DFT results

| Formula | Symmetry | System | Method | Remark | Result |
|---|---|---|---|---|---|
| In₃Sr₅ | Fmmm | La_{Sr} (8-fold site), 1 in 20 | TASK | - | DOS within ~0.4 eV of E_F 0.807 states/eV per atom |
| Ge₈SiSn₃ | Pmm2 | In_{Sn} (next to 2 Si and 2 Sn), 1 in 12 | PET-OMAD-S (machine-learned potential) | - | substitution energy E_sub 0.17 eV |
| barium zincate (BaZnO₂) | Pna2₁ | (010) face, 7.3 Å film | DFT (r2SCAN) | - | IP 4.16 eV |
| Br₆In₂Pb | R3 | Zn_{In} (site 1 of 2), 1 in 8 | hybrid DFT (HSE06) | - | calculated widest band gap in the vicinity of the Fermi level 2.320 eV; calculated HOMO-LUMO gap 0.000 eV; net spin magnetisation per cell 1 μB; maximum atom-resolved spin moment 0.134 μB |
| chalcopyrite-type zinc germanium phosphide | - | Bi_{Ge}, 1 in 16 | DFT (PBEsol) | doubtful | substitution energy E_sub 1.95 eV |
| hexagonal lanthanum phosphate | - | Sn_{P}, 1 in 6 | DFT (r2SCAN) | - | net spin magnetisation per cell 1 μB; maximum atom-resolved spin moment 0.103 μB |
| CaMnRuSi2 | I-4m2 | (100) surface, 6.0 Å film | hybrid DFT (HSE06) | doubtful: it includes the strain energy of another functional's geometry | surface energy per unit area 1.62 J m-2 |
| Ge4Sn2STe5 | Cm | - | DFT (r2SCAN) | doubtful | average volume per atom 28.5 A^3/atom |
| In₅N₂P₃ | Cm | - | SevenNet-l3i5 (machine-learned potential) | - | G_VRH 28.72 GPa; Hill Young's modulus E_H 76.07 GPa; Hill-averaged Poisson ratio 0.324; Vickers hardness (empirical model) 4.337 GPa; longitudinal wave speed c_L in a polycrystal 4.508 km s⁻¹; polycrystalline shear wave velocity 2.300 km s⁻¹ |
| AgCa₄CuN₂ | Amm2 | (010) face, 3.5 Å film | hybrid DFT (HSE06) | doubtful: it includes the strain energy of another functional's geometry | surface energy per unit area 0.83 J m-2 |
| CaLaSi₂ | Cmcm | - | BLYP | - | DOS within ~0.2 eV of E_F 0.555 states/eV per atom |
| In₄Ni₃ | C2/m | - | WC | - | DOS within ~0.2 eV of E_F 0.554 states/eV per atom |
| AgCaNRhSr | Pmmm | - | optB86b-vdW | doubtful: it includes the strain energy of another functional's geometry | formation energy referenced to the P4/mmm phases of Ca₂RhAgN and Sr₂RhAgN 16.23 meV atom⁻¹ |
| CoLaP₂Pd | P4/nmm | (110) face, 4.1 Å film | hybrid DFT (HSE06) | doubtful: it includes the strain energy of another functional's geometry | surface energy per unit area 1.28 J m-2 |
| OSi₃Ti₅ | P6₃/mcm | Zr_{Ti} (8-fold site), 5% Zr | DFT (r2SCAN) | - | a 7.433 angstrom; c 5.165 angstrom; mean distance between the dopant and its 8 nearest neighbours 2.658 angstrom; relative variation of the volume per atom 1.529 % |
| CuSn₄ | P4/nbm | - | MS0 | - | DOS within ~0.2 eV of E_F 0.422 states/eV per atom |
| AgGe₃Sr | I4mm | - | r²SCAN+D3(BJ) | - | calculated band gap E_g 0.00 eV |
| RuIrNi2Al4 | R-3m | neutral Al-on-Ir antisite, 32-atom cell, from the pure elements | DFT-LDA | doubtful: it includes the strain energy of another functional's geometry | E_form 2.20 eV |
| Cu3Au-type InPt₃ | - | Cd_{Pt}, 1 in 24 | DFT (r2SCAN) | - | substitution energy E_sub -0.18 eV |
| B5N3As2 | Cm | Al substituting for B (site 3 of 5), 20% Al | hybrid DFT (HSE06) | - | calculated HOMO-LUMO gap 0.000 eV |
| titanium trialuminide (TiAl₃) | I4/mmm | Hg_{Al} (site 1 of 5), 8.33% Hg | OFR2 | - | DOS within ~0.4 eV of E_F 0.434 states/eV per atom |
| AlLa₃Pd₆Zn₂ | P3̄m1 | (101̄0) face, 14.7 Å film | WC | doubtful: it includes the strain energy of another functional's geometry | surface energy per unit area 1.03 J m-2 |
| AlCoY₂ | P4/mmm | (110) face, 4.8 Å film | DFT (PBEsol) | doubtful | spin polarisation near the Fermi level -21.46 % |
| Cu₄MnSe₄ | I4̄2m | (001) face, 5.6 Å film | optPBE-vdW | doubtful: it includes the strain energy of another functional's geometry | surface energy per unit area 0.61 J m-2 |
| LaCo5P3 | Cmcm | Cl substituting for P (6-fold site), 1 in 12 | hybrid DFT (HSE06) | - | substitution energy E_sub 2.83 eV |
| iron monoboride (FeB) | Cmcm | Sb_{Fe}, 1 in 12 | DFT (PBEsol) | - | substitution energy E_sub 5.15 eV |
| SeTe₇V₃W | R3m | - | SOGGA | - | DOS within ~0.4 eV of E_F 0.490 states/eV per atom; spin polarisation near the Fermi level -15.07 %; maximum atom-resolved spin moment 0.900 μB |
| As₂Hf₆Mn | P31m | Mn_{Hf}⁰ (14-fold site), 27-atom cell, from the pure elements | hybrid DFT (HSE06) | doubtful: it includes the strain energy of another functional's geometry | E_form 1.12 eV |
| B₄LaLuRh₅ | Fmm2 | - | DFT (PBEsol) | - | average volume per atom 13.5 A^3/atom |
| Mg₄SrZn | Pmma | Cd_{Mg} (next to 6 Mg, 4 Sr and 2 Zn), 1 in 16 | OFR2 | - | DOS within ~0.4 eV of E_F 0.476 states/eV per atom |
| magnesium metasilicate post-perovskite | - | Ge_{Mg}, 1 in 6 | hybrid DFT (HSE06) | - | a 2.697 angstrom; unit-cell parameter b 9.272 angstrom; c 6.736 angstrom; mean distance between the dopant and its 8 nearest neighbours 2.293 angstrom; relative variation of the volume per atom 4.141 % |
| Co₃NiRu₂ | P3m1 | (112̄0) face, 5.2 Å film | DFT (PBEsol) | - | DOS within ~0.2 eV of E_F 1.438 states/eV per atom; spin polarisation near the Fermi level -39.19 %; maximum atom-resolved spin moment 1.909 μB |